Simulation summary

RPBE predicts that a threefold-coordinated Si atom with one dangling bond and three N neighbours, near the interface between Si3N4 and the polar faces of Al0.25Ga0.75N (1.0 Å into the amorphous Si3N4 from interface 2, the N face, (000-1), of Al0.25Ga0.75N against Si3N4, total charge 0, reaction: among the atoms of Si• + HCl, a step that breaks N-Si and Si-H and forms N-H and Si-Cl) (remark: one path at one site in one model; a more direct path may be much lower; not checked against measurements) has a forward energy barrier of 1.18 eV.

RPBE on r²SCAN geometries predicts that the CTB on (111) in platinum (Pt) (space group #225) (3% tensile strain normal to the plane, including the work done against the constant normal stress) (remark: not checked against measurements) has a planar fault energy of 95.6 mJ/m².

DFT-r2SCAN predicts that sulfur incorporated on the oxygen sublattice in c-indium oxide (net spin moment: 0 μB for charge +6, 1 μB for charge +5) (remark: it has rearranged away from the named sites; the same atoms are lower as another defect; one charge is never the lowest (negative U); an unsure charge correction; one vibration describes it poorly; such values missed their lab check) has an energy of the effective phonon mode at charge +6, 1D configuration coordinate for the +6/+5 transition of 69 meV and an energy of the effective phonon mode at charge +5, 1D configuration coordinate for the +6/+5 transition of 28 meV.

transition-state theory on optB88-vdW//r²SCAN+rVV10 predicts that tricarbonyl(trimethylenemethane)ruthenium adsorbed on amorphous MoO3 with 4.1 OH/nm² (model of the native oxide on Mo) (at a gas pressure of 10 Pa, in a 1.46 nm² simulation cell) (remark: not checked against measurements; one patch of a glass that a learned potential made) has a log10(equilibrium coverage) of the molecularly adsorbed species at 250 °C, as a fraction of sites and with reactions neglected of -5.4.

TASK on r²SCAN+rVV10 geometries gives an orthorhombic (Pca2_1) Hf0.5Zr0.5O2(111) ferroelectric capacitor with Ru(0001) electrodes at zero bias (6 cation planes thick, ordered alloy, hcp Ru strained to fit the film, abrupt single-domain model, polarization counted from cubic fluorite, with 1/2 N added for each outermost cation at its top interface, at the top electrode) (remark: the same calculation in r2SCAN+rVV10 missed its lab check; includes any change in the interface's bonding) a change in electron Schottky barrier height on polarization reversal (P away from minus toward the electrode) of -0.04 eV.

PBE0-D3(BJ)//ωB97X-D3(BJ) predicts that the gas-phase dissociative ionization e⁻ + MnMe2 → MnMe + CH3⁺ + 2 e⁻ (remark: not checked against measurements; a ground state's spin is unsure) has a thermochemical threshold at 0 K of 12.68 eV.

ωB97M-V//ωB97X-D3(BJ) gives the gas-phase dissociative ionization e⁻ + Ru(EtCp)Me(CO)2 → RuMe(CO)2 + EtCp⁺ + 2 e⁻ (remark: not checked against measurements; a ground state's spin is unsure) a thermochemical threshold at 0 K of 12.14 eV.

LAK on r²SCAN geometries predicts that an O atom (bonded to 2 In and 1 Ga; 3.63 Å from the defect) at interstitial H (charge +1; as a hydroxyl; nearest metals In at 2.5 Å, In at 2.7 Å, In at 2.7 Å, In at 2.9 Å and In at 3.0 Å) in amorphous In-Ga oxide (In:Ga = 3:1) (remark: such values missed their lab check; a learned potential made the glass; includes a lasting rearrangement of the glass) has a ¹⁷O QCC (C_Q) of 5.05 MHz.

DFT-r2SCAN gives an O atom (neighbours Ga at 1.84 Å (which has 4 O), Ga at 1.90 Å (5 O), Ga at 2.16 Å (4 O), Ga at 2.25 Å (5 O); 2.34 Å from the defect) at an O vacancy (charge +1; the missing O was bonded to 1 In, 2 Ga and 1 Zn; nearest metals Ga at 1.8 Å, Ga at 2.3 Å, In at 2.3 Å, Zn at 2.8 Å and Ga at 3.4 Å) in a-InGaZnO (In:Ga:Zn = 2:3:1) (remark: a learned potential made the glass; this form is never the stable one in HSE06) a s-orbital spin population in the atom's PAW sphere of 0.005 electrons and an α minus β p-electron population in the atom's PAW sphere of 0.043 electrons.

rev-vdW-DF2 predicts that the reaction Rh(C2H4)2(acac)* + H* → Rh(C2H4)2* + Hacac* on Rh(111) (Hacac: acetylacetone (enol), acac: acetylacetonate) (remark: this method puts whole depositions too far uphill) has a ΔE of reaction with adsorbates at infinite separation of 0.11 eV.

DFT-r2SCAN gives AlC3Y3 (space group #51) (geometry optimized at the r²SCAN level, axis convention b < a < c) (remark: without dispersion, so weakly bound layers or chains may lie too far apart) a ρλ along the a axis at constant λ of 20.3 ×10⁻¹⁶ Ω m², a ρ₀λ product along b (constant mean free path approximation) of 19.5 ×10⁻¹⁶ Ω m², a c-axis ρ₀λ figure of merit in the constant-mean-free-path approximation of 45.8 ×10⁻¹⁶ Ω m² and a ρ_0λ from the directionally averaged conductivity in the constant-mean-free-path approximation of 24.5 ×10⁻¹⁶ Ω m².

B2GP-PLYP-D3(BJ)//ωB97X-D3(BJ) gives the dissociation of CF2 into CF and F in the gas phase (remark: not checked against measurements) an energy required to break the bond at T = 0 K of 5.19 eV.

optB88-vdW//rev-vdW-DF2 predicts that the decomposition of adsorbed AlH(N(CH3)3) to adsorbed Al(N(CH3)3) and an adsorbed hydrogen atom on the Al/Rh-terminated (110) surface of RhAl (remark: the same calculation in rev-vdW-DF2 missed its lab check) has an E_a from the adsorbed reactant of 0.05 eV.

DD-PBE0 on HSE06 geometries gives C on O's site next to N on O's site in α-Al2O3 (space group R-3c) (charge +1, spin 1, about C1 symmetry) (remark: such values missed their lab check; the ground state is unsure; not corrected for spin contamination; values under 150 MHz may be the supercell's) a D_SS of 14247 MHz and an unsigned ZFS E value (electron spin dipolar term only) of 82 MHz.

rev-vdW-DF2 predicts that atomic oxygen adsorbed on the Ru(0001) surface with 1.9 preadsorbed acetylacetonate ligands per nm² (1.59 nm² cell, acac: acetylacetonate) has a shortest O–Ru bond length between adsorbate and surface of 2.00 Å.

harmonic transition-state theory on rev-vdW-DF2 gives MoBr4* → MoBr3* + Br* on Mo(110) (remark: this method missed its lab check on barriers; the path may rise further; it probably has a faster way to split; only an estimate, as no saddle converged; a reactant or product has no intact minimum; further bonds break past the saddle) a decadic logarithm of the forward rate coefficient in s⁻¹ at 200 °C of 12.1, a decadic logarithm of the forward rate coefficient in s⁻¹ at 300 °C of 12.1, a decadic logarithm of the forward rate coefficient in s⁻¹ at 400 °C of 12.1 and a common logarithm of the reaction probability per molecule striking the surface from the gas at 300 °C of 0.0.